Task: estimate the r2SCAN meta-GGA result for interstitial Br (Br<sub>i</sub>) diffusion in nickel monoaluminide (Pm-3m) (remark: not checked against measurements; the small cell strains the interstitial, raising its energy; the small cell strains the saddle, raising its energy).
Answer: migration barrier for diffusion in three dimensions (without zero-point energy) 0.37 eV and migration barrier for diffusion in three dimensions (with zero-point energy) 0.36 eV

Q: What does scalar-relativistic ωB97M-V give for the Sr–Tl pair (neutral atoms, isolated) (pair energy minus the sum of the isolated-atom energies, lowest state found) (remark: not checked against measurements; lacks spin-orbit coupling, which matters here)?
A: The interaction energy (3 Å apart) is -0.079 eV.

Q: What does scalar-relativistic CCSD(T) give for an isolated pair of neutral P and Xe atoms (lowest electronic state found, relative to the separate atoms) (remark: not checked against measurements)?
A: The interaction energy (3 Å apart) is 0.446 eV, the interaction energy (3.25 Å apart) is 0.198 eV, the interaction energy (3.5 Å apart) is 0.077 eV and the interaction energy (3.75 Å apart) is 0.021 eV.

Q: What does r2SCAN+rVV10 give for the etch step (*O)2(*SiF)SiF + HF(g) → (*O)2SiF2 + *SiHF (HF breaking the Si-Si dimer bond; O inserted in two of its back bonds) on (2×1)-reconstructed Si(100) surface with each dimer atom capped by a single F (1.18 nm² supercell)?
A: The change in the cell's outward dipole (at the transition state, from the surface before the step) is 0.01 e Å, the Hirshfeld charge of the reacting F atom (at the transition state) is -0.12 e, the Hirshfeld charge of the reacting H atom (at the transition state) is 0.04 e and the change in the cell's outward dipole (with the products adsorbed, from the surface before the step) is 0.15 e Å.

Task: estimate the LAK on r2SCAN geometries result for a Zn atom (bonded to 4 O at 1.88 to 2.11 Å) in amorphous InGaZnO_x (In/Ga/Zn molar ratio 3/1/1) (quenched sample no. 2, free of defects) (remark: such values missed their lab check; a learned potential made the glass).
Answer: quadrupole coupling C_Q of ⁶⁷Zn 25.6 MHz

Task: estimate the ωB97M-V//r2SCAN+rVV10 result for the etch step *In + *OH + HF(g) + NH3(g) → *In-F + H2O(g) + NH3(g) (HF turning OH into H2O, with NH3 as the proton's relay, with its F going to In) on amorphous InGaZnO4 with 6.9 OH per nm² (1.16 nm² cell) (remark: not checked against measurements; one patch of a glass that a learned potential made; other bonds change too; the surface is metastable, as it has a lower form).
Answer: reaction energy (from the separated reactants to the separated products) -0.21 eV

Task: estimate the optB88-vdW//rev-vdW-DF2 result for the reaction Rh(C2H4)2Cp(g) + 2 AlH(CH3)2(g) → RhAl(s) + AlCp(g) + 1/3 CH2CHCCH(g) + 2 C2H4(g) + H2(g) + 8/3 CH4(g) (remark: this method missed its lab check, putting depositions too far uphill).
Answer: electronic reaction energy -2.25 eV, reaction free energy with each gas at 1 bar (200 °C) -4.39 eV, reaction free energy with each gas at 1 bar (300 °C) -4.82 eV and reaction free energy with each gas at 1 bar (400 °C) -5.24 eV

Q: What does DD-PBE0 give for nitrogen substituting for oxygen in amorphous In<sub>2</sub>O<sub>3</sub> (O site, d(In–O) = 2.02, 2.10, 2.16 Å in the defect-free cell) (remark: a learned potential made the glass; not checked against measurements, and a related check on crystals missed; one site in one model)?
A: The transition level below conduction band (+1/-1) is 0.46 eV and the transition level above valence band (+1/-1) is 2.29 eV.

Q: What does r2SCAN with HSE06 band edges give for Ti<sub>i</sub> in corundum-type gallia (remark: a lower state may be missing; the guest may have taken a host atom's site; a further charge may be stable)?
A: The highest stable charge is 4 e.

Q: What does one-shot HSE06 on r2SCAN+rVV10 orbitals and geometries give for a substrate-free HfO<sub>2</sub> film 5 cation layers thick, cut parallel to the (211) plane of the antipolar Pbca crystal (reference cell for hkl: 10.0 × 5.2 × 5.0 Å, adsorbate loading per face: 4 H<sub>2</sub>O per 89 Å²) (remark: this method missed its lab check; sensitive to the arrangement of H; the k-mesh can miss a band edge)?
A: The ionisation energy (from the bulk band edge, face with the higher vacuum level) is 7.52 eV and the ionisation energy (from the bulk band edge, face with the lower vacuum level) is 7.31 eV.

Q: What does PBE0-D3(BJ)/SMD//B3LYP-D4 give for the aqueous cleavage of the Si-O bond of SiF2-O in the ring SiF2O(SiH2O)4 (a cluster model of SiO2) by F⁻ (3 additional explicit water molecules, 1 M etchant, associative mechanism) (remark: this method missed its lab check)?
A: The Gibbs energy of the product complex relative to the separated reactants (25 °C) is 1.8 kJ/mol.

Q: What does rev-vdW-DF2 give for the band of the torsion of OH bonded to Si (the higher in wavenumber of 2 such; one mode per cell) at the reacting site after the step O-Hf(C5H5)(NMe2)2* → O-HfH(C5H5)(NMe2)* + MeN=CH2 (earlier: HfCp(NMe2)3 binds at O-H and loses NMe2 as HNMe2) on α-cristobalite SiO<sub>2</sub>(101) surface with 4.9 single silanol groups per nm² (1.6 nm² supercell) (remark: not checked against measurements; the product may have lower forms; less sure, as it couples to atoms that were held)?
A: The infrared intensity (per cell, field normal to the surface) is 3.2 km/mol.

Q: What does harmonic transition-state theory on optB88-vdW//rev-vdW-DF2 give for the reaction Co(CH3NC(CH2)NCH3)(Me-amd)* → Co(Me-amd)* + CH3NC(CH2)NCH3* on Si-terminated CoSi2(111) (Me-amd: N,N'-dimethylacetamidinate) (remark: the same calculation in rev-vdW-DF2 missed its lab check on barriers; the barrier may be too low, as DFT didn't follow the whole path)?
A: The log10 of the forward rate constant in s⁻¹ (200 °C) is 4.0, the log10 of the forward rate constant in s⁻¹ (300 °C) is 5.9, the log10 of the forward rate constant in s⁻¹ (400 °C) is 7.2 and the log10 of the backward rate constant in s⁻¹ (300 °C, per site at unit coverages) is 0.2.

Task: estimate the HSE06 (relaxed in HSE06) result for H_i defect in amorphous In-Ga-Zn oxide, cation ratio In:Ga:Zn = 4:1:1 (24 sampled electron trap sites, E<sub>F</sub> at the CBM) (remark: a learned potential made the glass).
Answer: share of sites whose stable charge is +1 100 %

Q: What does HISS give for a near-interfacial (V_O + NH) defect in a-SiO<sub>2</sub>/a-InGaZnO<sub>4</sub> heterostructure model 2 (within non-crystalline InGaZnO<sub>4</sub>, 3.2 Å from interface no. 1) (remark: one site in one model; a metastable level in HSE06; the passivant doesn't stay bonded at the defect; includes a wider rearrangement of the stack; the same calculation in HSE06 missed its lab check)?
A: The transition level above valence band of amorphous InGaZnO4 (+2/+1) is 1.56 eV and the transition level above valence band of amorphous InGaZnO4 (+1/0) is 1.43 eV.

Q: What does r2SCAN meta-GGA give for the polar Pca2₁ phase of HfO<sub>2</sub> with 12.5 cat.% Ti ((001) film, ε<sub>xx</sub> = ε<sub>yy</sub> = -2%, single SQS cell (Hf<sub>28</sub>Ti<sub>4</sub>O<sub>64</sub>)) (remark: not checked against measurements)?
A: The lattice constant a is 5.134 Å, the lattice constant b is 4.890 Å and the lattice constant c is 5.090 Å.